RhCoMo2 in Pmmm
functional: DFT (r2SCAN)
lightness (L*): 85
redness (a*): 1
CIELAB b*: 0.00
CIELAB chroma C*: 1

Al5Ag2Y in Immm
functional: DFT (r2SCAN)
lightness (L*): 84
redness (a*): -1
CIELAB b*: -2
CIELAB chroma C*: 2

Sn2AgNi in P-3m1
functional: DFT (r2SCAN)
lightness (L*): 81
redness (a*): 1
CIELAB b*: -2
CIELAB chroma C*: 2

Sn3Sb8 in R-3m
functional: r2SCAN+rVV10
lightness (L*): 93
redness (a*): 0.00
CIELAB b*: 0.00
CIELAB chroma C*: 1

Au5Si in P1
functional: DFT (r2SCAN)
lightness (L*): 84
redness (a*): -1
CIELAB b*: 6
CIELAB chroma C*: 6

Zn7Pd4La3 in C2/m
functional: DFT (r2SCAN)
lightness (L*): 82
redness (a*): -1
CIELAB b*: 9
CIELAB chroma C*: 9

ScY3La4Se8 in R-3m
functional: r2SCAN+rVV10
lightness (L*): 66
redness (a*): 5
CIELAB b*: 33
CIELAB chroma C*: 33

Pd2MgYAs2 in P6_3/mmc
functional: DFT (r2SCAN)
lightness (L*): 66
redness (a*): 2
CIELAB b*: -3
CIELAB chroma C*: 4